{"formula": "SiC", "sg": "F-43m", "case": "cleavage on the (110) plane, cut between atomic planes 1.54 Å apart, with Si and C outermost on both sides", "xc": "HSE06 on r²SCAN geometries", "remark": "not checked against measurements", "relaxed work of separation (both faces together, in the 1×1 cell) [J/m²]": 6.44}
{"formula": "non-crystalline In-Zn oxide of metal composition In:Zn = 2:1", "case": "O atom (bonded to 3 In and 1 Zn at 2.08 to 2.25 Å), defect-free, quenched sample 2", "xc": "r2SCAN meta-GGA", "remark": "such values missed their lab check; a learned potential made the glass", "quadrupole coupling C_Q of ¹⁷O [MHz]": -2.18, "field-gradient asymmetry η": 0.83}
{"formula": "tetragonal (P42/nmc) HfO2 with Sc on 6.25% of the cation sites and compensating vacancies on 1.56% of the O sites", "case": "stress-free, one quasi-random Hf30Sc2O63 cell", "xc": "DFT-LDA", "remark": "not checked against measurements", "shortest edge of the pseudocubic cell [Å]": 5.002, "middle edge of the pseudocubic cell [Å]": 5.002, "longest edge of the pseudocubic cell [Å]": 5.080}
{"formula": "fluorite CaF2", "case": "Y incorporated on the Ca sublattice, charge +1", "xc": "r2SCAN meta-GGA", "Bader charge of F (mean over 8 atoms 2.3 Å from the defect's centre) [e]": -0.84, "Bader charge of Ca (mean over 8 atoms 3.9 Å from the defect's centre) [e]": 1.69}
{"formula": "InGaZnO4 in the amorphous phase", "case": "In atom (neighbours O at 2.09, 2.10, 2.11, 2.18 and 2.30 Å; nearest metal Ga at 2.99 Å; 5.13 Å from the defect) at an O vacancy (charge +1; the missing O was bonded to 1 In, 2 Ga and 1 Zn; nearest metals Ga at 2.0 Å, In at 2.4 Å, Ga at 2.5 Å, Ga at 2.8 Å and Zn at 2.9 Å)", "xc": "r2SCAN meta-GGA", "remark": "not checked against measurements; a learned potential made the glass; it may ionize in a larger cell; this method's Ga and In couplings were 30 to 70% too small in two measured radicals; the isotropic part lacks core polarization; this form is never the stable one in HSE06", "isotropic ¹¹⁵In hyperfine coupling [MHz]": 194, "principal ¹¹⁵In hyperfine value (smallest in size) [MHz]": 189, "principal ¹¹⁵In hyperfine value (middle in size) [MHz]": 190, "principal ¹¹⁵In hyperfine value (largest in size) [MHz]": 204}
{"formula": "Cu", "sg": "Fm-3m, no. 225", "case": "Mo solute atom at the (100) surface, unreconstructed, with the step along [011], on the vicinal (9 -1 1) surface with terraces 11.4 Å wide, one Mo per 7.6 Å of step, with Mo as an adatom on the terrace", "xc": "DFT (PBEsol)", "magnetic moment of Mo [μB]": 3.1}
{"formula": "aqueous conversion of [CdF2(OH)(H2O)]⁻ (distorted tetrahedral, singlet) to [CdF2(OH)]⁻ (trigonal planar, singlet)", "case": "balanced by liquid water", "xc": "LC-ωPBE-D3(BJ)/SMD//B3LYP-D4 with no outer waters", "remark": "not checked against measurements", "standard Gibbs energy change at 25 °C [kJ/mol]": 6.8}
{"formula": "GaAs(110), with one OH on each top Ga and one H on each top As", "case": "etch step *AsH + HF(g) → F (on 1 Ga) + *AsH-H (HF splitting its H-F bond), 1.35 nm² cell", "xc": "HSE06-D3(BJ)//r²SCAN+rVV10", "remark": "not checked against measurements; the surface is metastable, as it has a lower form", "adsorption energy before reaction (negative if bound) [eV]": -0.84, "reaction energy (from the separated reactants to the product) [eV]": 0.21}
{"formula": "second intermediate in the aqueous cleavage of the Si-Si bond of SiH(OH)2-SiH3 (a cluster model of silicon) by HF2⁻", "case": "3 further explicit waters, etchant at 1 mol/L, associative path; at this point: with the bond broken and a new group on the center", "xc": "ωB97M-V/SMD//B3LYP-D4", "intrinsic atomic orbital charge on the central Si [e]": 1.72, "intrinsic atomic orbital charge on the leaving Si [e]": -0.22, "Si-F Wiberg bond order (new bond)": 0.60}
{"formula": "a free-standing (110) film of 12 cation layers cut from monoclinic (P21/c) Hf0.5Zr0.5O2", "case": "Hf and Zr in alternate planes, bare", "xc": "r²SCAN+rVV10", "remark": "not checked against measurements", "mean cation Bader charge in cation layer 1 (counted from the face with the higher vacuum level) [e]": 2.59, "mean cation Bader charge in cation layer 2 (counted from the face with the higher vacuum level) [e]": 2.64, "mean cation Bader charge in cation layer 3 (counted from the face with the higher vacuum level) [e]": 2.66, "mean cation Bader charge in cation layer 4 (counted from the face with the higher vacuum level) [e]": 2.66, "mean cation Bader charge in cation layer 5 (counted from the face with the higher vacuum level) [e]": 2.66, "mean cation Bader charge in cation layer 6 (counted from the face with the higher vacuum level) [e]": 2.66}
{"formula": "L12 Al3Zr", "sg": "Pm-3m, no. 221", "xc": "r2SCAN meta-GGA", "remark": "not checked against measurements", "Fermi surface area summed over both spins [Å⁻²]": 31.5, "mean Fermi velocity [×10⁵ m/s]": 9.21, "density of states at the Fermi level [states/(eV atom)]": 0.402}
{"formula": "pseudomorphic V/Pd(110)", "xc": "rev-vdW-DF2", "remark": "the same calculation in r2SCAN+rVV10 missed its lab check on wetting; the program warned about an electronic state", "binding energy per atom of the first monolayer against free atoms (positive if bound) [eV]": 5.63}
{"formula": "the aqueous cleavage of the Si-O bond of SiF3-OSi(OH)3 (a cluster model of SiO2) by H3PO4 with H3O⁺", "case": "3 further explicit waters, etchant at 1 mol/L, its parts already together, an alternative to the lowest path found, associative path", "xc": "ωB97M-V/C-PCM//B3LYP-D4", "remark": "this method missed its lab check", "Gibbs energy barrier at 25 °C (largest rise from the reactants or any minimum reached first) [kJ/mol]": 65.0}
{"formula": "gas-phase reaction GaMe3(NMe3) → GaMe3 + NMe3", "xc": "a collision-limit estimate on ωB97M(2)//PBE0-D3(BJ)", "remark": "not checked against measurements", "log10 of an upper bound on the high-pressure rate constant in s⁻¹ (200 °C)": 8.9, "log10 of an upper bound on the high-pressure rate constant in s⁻¹ (300 °C)": 10.5, "log10 of an upper bound on the high-pressure rate constant in s⁻¹ (400 °C)": 11.6}
{"formula": "free-standing ZrO2 slab (parent phase: tetragonal P42/nmc, orientation: (100), cation layers: 8)", "case": "indexed on a 3.6 × 3.6 × 5.2 Å cell, at -3% biaxial strain, bare", "xc": "r²SCAN on r²SCAN+rVV10 geometries", "remark": "not checked against measurements; the film left that phase as it relaxed, and what it became depends on the search", "excess energy per surface area (mean of both faces, relative to the equally strained crystal) [J/m²]": 1.215, "energy relative to the bulk monoclinic (P21/c) phase without strain [meV per cation]": 488.6, "magnitude of the difference between its faces' vacuum levels [eV]": 0.00}
{"formula": "SiF3-NH2 + HF reaction in water (Si–N bond breaking, silicon nitride cluster model)", "case": "3 further explicit waters, etchant at 1 mol/L, associative path", "xc": "PBE0-D3(BJ)/SMD//B3LYP-D4", "remark": "this method missed its lab check", "Gibbs energy of the fourth transition state relative to the separated reactants (Si-N breaks and 3 H transfers, 25 °C) [kJ/mol]": 1.1, "Gibbs energy of the product complex relative to the separated reactants (25 °C) [kJ/mol]": -89.8}
{"formula": "amorphous In-Ga-Zn oxide (In:Ga:Zn = 3:1:1)", "case": "Ga atom (neighbours O at 1.79, 1.81 and 1.82 Å; nearest metal Zn at 2.89 Å; 1.99 Å from the defect) at an O vacancy (charge +1; the missing O was bonded to 2 In and 1 Ga; nearest metals In at 1.7 Å, Ga at 2.0 Å, In at 2.3 Å, In at 3.0 Å and In at 3.4 Å)", "xc": "HSE06 on r²SCAN geometries", "remark": "not checked against measurements; a learned potential made the glass; it may ionize in a larger cell; this method's Ga and In couplings were 30 to 70% too small in two measured radicals; the isotropic part lacks core polarization; this form is never the stable one in HSE06", "isotropic ⁶⁹Ga hyperfine coupling [MHz]": 449, "principal ⁶⁹Ga hyperfine value (smallest in size) [MHz]": 410, "principal ⁶⁹Ga hyperfine value (middle in size) [MHz]": 414, "principal ⁶⁹Ga hyperfine value (largest in size) [MHz]": 522}
{"formula": "Al-terminated Al3Ta(110) with one Al atom in the surface plane replaced by P", "xc": "BEEF-vdW on rescaled rev-vdW-DF2 geometries", "remark": "the same calculation in rev-vdW-DF2 missed its lab check on pure metals", "substitution energy (P taken from gaseous PH3 minus 3/2 H2, Al returned to solid Al) [eV]": -0.40, "segregation energy (from the like site 5.3 Å deep, negative if this site is favored) [eV]": -1.04}
{"formula": "self-trapped holes (a peroxide at charge +2) in amorphous Ga2O3", "case": "on atoms within a few Å of an O site at the top of the valence band, originally bonded to Ga at 1.78 Å, Ga at 1.78 Å", "xc": "DD-PBE0", "remark": "a learned potential made the glass; not checked against measurements, and a related check on crystals missed; a single hole may be bound too weakly; one site in one model", "transition level below conduction band (+2/+1) [eV]": 2.62, "transition level below conduction band (+1/0) [eV]": 3.79, "transition level above valence band (+2/+1) [eV]": 2.36, "transition level above valence band (+1/0) [eV]": 1.19}
{"formula": "Si0.5Ge0.5(100)(2×1) surface with one hydrogen atom bonded to each end of every dimer", "case": "Cl atom (in Cl3Ge; bonded to Ge; one of 3 alike) of reacted GeCl4 (split into Cl3Ge (on Ge) and Cl (on Si)), coverage 0.82 per nm²", "xc": "PBEsol ΔSCF on r²SCAN+rVV10 geometries", "remark": "not checked against measurements; one random arrangement of the alloy; other products may be lower", "core-level Cl 2p3/2 binding-energy shift (relative to Cl bonded to Ge in gaseous GeCl4) [eV]": -2.93}
{"formula": "gas-phase reaction HfCp2Cl2 + cyclo[NHSiH2NHSiH2] → Hf(NHSiH2NHSiH2Cl)Cp2Cl", "case": "second reactant: a molecular model of a silazane ring of two Si; surface modeled: silicon nitride", "xc": "transition-state theory with Eckart tunneling on ωB97M-V//ωB97X-D3(BJ)", "remark": "not checked against measurements; a structure keeps a stray imaginary mode", "log10 of the rate constant in cm³ molecule⁻¹ s⁻¹ (100 °C, high-pressure limit)": -18.7, "log10 of the rate constant in cm³ molecule⁻¹ s⁻¹ (200 °C, high-pressure limit)": -18.3, "log10 of the rate constant in cm³ molecule⁻¹ s⁻¹ (300 °C, high-pressure limit)": -18.0, "log10 of the rate constant in cm³ molecule⁻¹ s⁻¹ (400 °C, high-pressure limit)": -17.7}
{"formula": "the reaction Al(CH3)2* + MoOF4* → Al(CH3)2F* + MoOF3* on Mo(110)", "xc": "optB88-vdW//rev-vdW-DF2", "remark": "this method puts whole depositions too far uphill; a pose with a barely broken bond is lower", "reaction energy (each species adsorbed separately) [eV]": -1.04}
{"formula": "monoclinic HfO2", "sg": "P21/c, no. 14", "case": "C incorporated on the O sublattice neighboring a vacancy on the O sublattice, charge +1, spin 1/2, on the O site with 4 Hf at a mean 2.20 Å and the O site with 3 Hf at a mean 2.08 Å, about C1 symmetry, nucleus: O with 3 Hf at 2.01 to 2.17 Å, 3.03 Å from the atom with the most spin", "xc": "HSE06 hybrid DFT", "remark": "this charge is never the stable one", "net p spin on the atom (in its PAW sphere) [electrons]": 0.017}
{"formula": "atomic O adsorbed on clean Re(0001)", "case": "coverage 0.95 per nm²", "xc": "r²SCAN+rVV10", "net Bader charge on the adsorbate [e]": -1.06, "work function change on adsorption [eV]": 0.01, "magnitude of the adsorbate's Hirshfeld spin moment [μB]": 0.00}
{"formula": "SiH2N(CH3)2* → SiHN(CH3)2* + H* on the Si-terminated C54-TiSi2(111) surface", "xc": "rev-vdW-DF2", "remark": "this method missed its lab check", "activation barrier from the adsorbed reactant [eV]": 0.70}
{"formula": "Co", "sg": "P63/mmc, no. 194", "xc": "r²SCAN on rescaled PBEsol geometries", "bulk density of states at the Fermi level [states/(eV atom)]": 0.786}
{"formula": "non-crystalline In-Zn oxide of metal composition In:Zn = 1:5", "case": "Zn atom (bonded to 4 O; 2.66 Å from the defect) at interstitial H (charge +1; as a hydroxyl; nearest metals Zn at 2.4 Å, Zn at 2.5 Å, Zn at 2.5 Å, Zn at 2.6 Å and Zn at 2.7 Å)", "xc": "r2SCAN meta-GGA", "remark": "not checked against measurements; a learned potential made the glass; includes a lasting rearrangement of the glass; without the cell's charged background, about 0.2 eV higher per unit of positive charge; with the core hole its sign may differ", "initial-state Zn 1s binding-energy shift (relative to its element's mean in the defect-free film) [eV]": 0.34, "initial-state Zn 1s binding-energy shift (relative to the same atom without the defect) [eV]": 0.24}
{"formula": "gaseous GeI4", "case": "name: germanium tetraiodide", "xc": "ωB97M-V//ωB97X-D3(BJ)", "remark": "not checked against measurements; probably a little low, as the bonds to iodine come out too short", "vertical electron affinity [eV]": 1.78, "anion vertical detachment energy [eV]": 2.99}
{"formula": "gas-phase dissociation Rh(iPr-amd)(CO)2 → Rh(iPr-amd)(CO) + CO", "case": "iPr-amd: N,N'-diisopropylacetamidinato", "xc": "PBE0-D3(BJ)//ωB97X-D3(BJ)", "remark": "not checked against measurements", "bond dissociation energy at 0 K [eV]": 2.33}
{"formula": "gas-phase dissociative electron attachment e⁻ + TaCl3(OtBu) → TaCl2(OtBu) + Cl⁻", "xc": "ωB97M-V//ωB97X-D3(BJ)", "remark": "not checked against measurements; spin-contaminated", "thermochemical threshold energy at 0 K [eV]": 0.65}
{"formula": "the product complex of the gas-phase ligand exchange NbCl5 + AlI3 → NbCl4I + AlClI2", "case": "singlet", "xc": "ωB97X-D3(BJ)", "entropy at 298 K and 1 bar relative to the separated reactants [J/(mol K)]": -176.6, "Cl-Al distance (additional bond between the two reactants) [Å]": 2.23, "Cl-Al Mayer bond order (additional bond between the two reactants)": 0.71, "total Hirshfeld charge on the first reactant's atoms [e]": 0.12}
{"formula": "clean Ru(0001) surface", "case": "C atom (in CH2; bonded to 2 H, and to 3 Ru of the surface) of the adsorbed product of the step Me* → CH2* + H* (earlier: Me is adsorbed alone), coverage 0.99 per nm²", "xc": "RPBE ΔSCF on r²SCAN+rVV10 geometries", "remark": "the product may have lower forms", "core-level C 1s binding energy (from the Fermi level, calibrated to one measured line) [eV]": 283.61}